Calculated properties

1. solid-phase Ru$_{3}$(CO)$_{10}$(NO)$_{2}$, molecular crystal, space group P21/c, Z = 4 in the primitive cell: r2SCAN-D4//rev-vdW-DF2 (remark: the same calculation in rev-vdW-DF2 missed its lab check on differences between like compounds; the crystal wasn't fully relaxed) E$_{sub}$ (no ZPE or thermal corrections) 107.9 kJ mol⁻¹, sublimation enthalpy at 298 K from the static energy with a −2RT correction 102.9 kJ mol⁻¹, D4 dispersion correction to the static sublimation energy 72.7 kJ mol⁻¹
2. sublimation 1/3 Al3(C4H9O)3Cl6(s) → AlC4Cl2H9O(g) (C4H9O has SMILES CCCC[O-]), molecular crystal in P$\bar{1}$ with Z = 4 in the primitive cell, ordered approximant of a disordered structure: r2SCAN-D4//rev-vdW-DF2 (remark: the same calculation in rev-vdW-DF2 missed its lab check on differences between like compounds) E$_{sub}$ (no ZPE or thermal corrections) 220.4 kJ mol⁻¹, sublimation enthalpy at 298 K from the static energy with a −2RT correction 215.5 kJ mol⁻¹
3. solid CCl3F3Si (SMILES FC(F)(F)[Si](Cl)(Cl)Cl), molecular crystal, space group C2/m, Z = 2 in the primitive cell: r2SCAN-D4//rev-vdW-DF2 (remark: the same calculation in rev-vdW-DF2 missed its lab check on differences between like compounds) E$_{sub}$ (no ZPE or thermal corrections) 45.5 kJ mol⁻¹, ΔH$_{subl}$ at T = 298 K 40.6 kJ mol⁻¹, D4 dispersion correction to the static sublimation energy 29.7 kJ mol⁻¹
4. solid Fe(tmeda)(hfac)2, molecular crystal, space group P21/c, Z = 4 in the primitive cell: PBE0-D4//rev-vdW-DF2 (remark: the same calculation in rev-vdW-DF2 missed its lab check on differences between like compounds) E$_{sub}$ (no ZPE or thermal corrections) 104.9 kJ mol⁻¹, sublimation enthalpy at 298 K from the static energy with a −2RT correction 100.0 kJ mol⁻¹, D4 dispersion correction to the static sublimation energy 117.2 kJ mol⁻¹
5. solid Pr(C5HMe4)3 (C5HMe4 has SMILES Cc1c(C)c(C)[cH-]c1C), molecular crystal, space group R$\bar{3}$, Z = 2 in the primitive cell: rev-vdW-DF2 (remark: this method missed its lab check on differences between like compounds; this functional's sublimation energies depend on the pseudopotentials) E$_{sub}$ (no ZPE or thermal corrections) 154.0 kJ mol⁻¹, ΔH$_{subl}$ at T = 298 K 149.8 kJ mol⁻¹, E(unrelaxed isolated molecule) − E(crystal per molecule) 157.9 kJ mol⁻¹, molecular relaxation energy (gas-phase minimum minus isolated molecule at its crystal geometry) -3.9 kJ mol⁻¹
6. solid Sn(hmds)(C7H11N2) (C7H11N2 has SMILES CN(C)Cc1ccc[n-]1), molecular crystal, space group P21/c, Z = 4 in the primitive cell: PBE0-D4//rev-vdW-DF2 (remark: the same calculation in rev-vdW-DF2 missed its lab check on differences between like compounds) E$_{sub}$ (no ZPE or thermal corrections) 116.8 kJ mol⁻¹, sublimation enthalpy at 298 K from the static energy with a −2RT correction 111.8 kJ mol⁻¹, D4 dispersion correction to the static sublimation energy 122.1 kJ mol⁻¹
7. solid Co(C8H12)(C7H7O) (C8H12 has SMILES CC1=C(C)C(C)=C1C, C7H7O has SMILES CC([O-])=C1C=CC=C1), molecular crystal, space group P$\bar{1}$, Z = 2 in the primitive cell: r2SCAN+rVV10//rev-vdW-DF2 (remark: the same calculation in rev-vdW-DF2 missed its lab check on differences between like compounds) E$_{sub}$ (no ZPE or thermal corrections) 115.4 kJ mol⁻¹, sublimation enthalpy at 298 K from the static energy with a −2RT correction 110.4 kJ mol⁻¹
8. sublimation Al2(C7H13N2)2(Me)4(s) → Al2(C7H13N2)2(Me)4(g) (C7H13N2 has SMILES CC(C)[N-]C1=NCCC1), molecular crystal, space group P21/c, Z = 2 in the primitive cell: rev-vdW-DF2 (remark: this method missed its lab check on differences between like compounds; this functional's sublimation energies depend on the pseudopotentials) E$_{sub}$ (no ZPE or thermal corrections) 146.1 kJ mol⁻¹, ΔH$_{subl}$ at T = 298 K 140.9 kJ mol⁻¹, E(unrelaxed isolated molecule) − E(crystal per molecule) 151.5 kJ mol⁻¹, molecular relaxation energy (gas-phase minimum minus isolated molecule at its crystal geometry) -5.4 kJ mol⁻¹